Calculated properties

1. 3C-SiC, nickel substituting for silicon (Ni_Si), q = +2, without phonon-carrier scattering: HSE06 (partly with r²SCAN force constants) + T-matrix and Boltzmann transport (remark: the same calculation in r2SCAN missed its lab check on dopants that give free carriers; the defect's scattering is probably a little low; may not be converged in the phonon mesh; from a small supercell, whose images affect the defect strongly) lattice thermal conductivity at 300 K for a defect concentration of 1 × 10¹⁷ cm⁻³ 539 W/(m·K), κph (T = 300 K, n_def = 1 × 10¹⁸ cm⁻³) 525 W/(m·K), phonon contribution to the thermal conductivity at 300 K with 1 × 10¹⁹ defects per cm³ 441 W/(m·K), κL at 300 K with 1 × 10²⁰ defects/cm³ 254 W/(m·K), 300 K lattice thermal conductivity at a defect density of 1E21 cm-3 108 W/(m·K)
2. InGaZnO4 with an amorphous structure, O atom (bonded to 2 In, 1 Ga and 1 Zn; 2.91 Å from the defect) at an O vacancy (charge 0; the missing O was bonded to 3 In; nearest metals In at 1.7 Å, In at 1.8 Å, In at 2.1 Å, Zn at 3.1 Å and In at 3.2 Å): DFT-r2SCAN (remark: not checked against measurements; a learned potential made the glass; with the core hole its sign may differ) initial-state ΔBE(O 1s) vs. the O mean in the defect-free film 0.48 eV, initial-state O 1s core-level binding energy shift relative to the same atom in the defect-free structure 0.13 eV
3. gaseous RuH4, name: ruthenium tetrahydride: ωB97M-V//ωB97X-D3(BJ) (remark: not checked against measurements; spin-contaminated) E(neutral) − E(anion) at the anion's equilibrium geometry 2.05 eV
4. non-crystalline In–Ga–Zn oxide with [In]:[Ga]:[Zn] = 1:3:2, O atom (bonded to 1 In and 3 Zn; 3.55 Å from the defect) at an O vacancy holding two H (charge +2; as one H on metal and a hydroxyl; the missing O was bonded to 2 In and 1 Ga; nearest metals Ga at 1.9 Å, In at 2.1 Å, In at 2.2 Å, Ga at 3.2 Å and Ga at 3.2 Å): HSE06 on r²SCAN geometries (remark: such values missed their lab check; a learned potential made the glass) ¹⁷O quadrupolar coupling constant C_Q -3.78 MHz
5. M-phase (P21/c) ZrO2 (001) film with 7 layers of metal ions and vacuum on both sides, no adsorbates: r²SCAN+rVV10 (remark: this method missed its lab check) interlayer relaxation between cation layers 1 and 2 relative to the bulk (numbered from the surface, averaged over both faces) 1.7 %, interlayer relaxation between cation layers 2 and 3 relative to the bulk (numbered from the surface, averaged over both faces) 1.4 %, interlayer relaxation between cation layers 3 and 4 relative to the bulk (numbered from the surface, averaged over both faces) 1.0 %
6. gaseous BiMe3, name: trimethylbismuth: ωB97M-V//ωB97X-D3(BJ) weight of Bi-centered 6p orbitals in the vertical-ionization hole orbital 52 %, weight of C-centered 2p orbitals in the vertical-ionization hole orbital 25 %, weight of Bi-centered 6s orbitals in the vertical-ionization hole orbital 13 %, weight of H-centered 1s orbitals in the vertical-ionization hole orbital 7 %, rms radius of the orbital vacated by ionization without geometry relaxation 2.0 Å
7. reaction in water of the OH⁻ anion with the silicon nitride model compound Si(NHSiH3)2F-NHSiH3 to break the Si–N bond, associative pathway, 3 additional explicit waters, etchant concentration 1 mol/L: ωB97M-V/SMD//B3LYP-D4 (remark: this method missed its lab check; the change with temperature is unreliable; ωB97M-V's Si-N barriers are far below those from measured etch rates) ΔG‡ at 80 °C (maximum rise in G from the reactants or any prior minimum) 61.4 kJ mol⁻¹, log10 of the per-bond transition state theory rate in s⁻¹ at 80 °C in 1 M etchant 3.8
8. non-crystalline HfO2 with 6.7 surface OH groups per square nanometer, reaction [I]* + HfCp(NMe2)3 → NMe2* + [I]Hf(C5H5)(NMe2)2 (HfCp(NMe2)3 = (cyclopentadienyl)tris(dimethylamido)hafnium) at a full inhibitor layer of iodoethane (bound by EtI → C2H5* + I*; 1.7 per nm²), less one molecule per cell,, in-plane cell area 1.19 nm²: optB88-vdW//r²SCAN+rVV10 (remark: not checked against measurements; one patch of a glass that a learned potential made) ΔE‡ relative to the separated reactants 0.16 eV, activation barrier from the adsorbed state 1.71 eV
9. intermediate of the gas-phase ligand exchange Ir(EtCp)(chd) + AlCl3 → Ir(chd)Cl + Al(EtCp)Cl2, singlet, with both the old and the new bonds; chd: 1,3-cyclohexadiene: r²SCAN-D4//ωB97X-D3(BJ) (remark: not checked against measurements) H − H(separated reactants) at 298 K -15.4 kJ mol⁻¹
10. α-cristobalite SiO2(101) with 4.9 single silanols per nm², reaction O-H* + SiMe(OMe)3 → O-SiMe(OMe)2* + MeOH (first ligand exchange), 1.63 nm² cell: rev-vdW-DF2//r²SCAN+rVV10 (remark: not checked against measurements) adsorption energy before reaction, E(adsorbed) − E(separated) -0.97 eV, reaction energy with both reactants and products at infinite separation -0.64 eV, reaction energy at the most stable site found, from separated reactants to separated products -0.76 eV, E(adsorbed products) − E(separated reactants), before desorption -0.95 eV, desorption energy of the gaseous product 0.31 eV
11. gas-phase dissociative electron attachment e⁻ + SiMe3(OAc) → SiMe3⁻ + OAc: B2GP-PLYP-D3(BJ)//ωB97X-D3(BJ) (remark: not checked against measurements) Eth (thermochemical, 0 K) 4.47 eV
12. the gas-phase dissociative electron attachment e⁻ + Sn(NCO)4 → Sn(NCO)3⁻ + NCO: r²SCAN-D4//ωB97X-D3(BJ) (remark: not checked against measurements) Eth (thermochemical, 0 K) -0.88 eV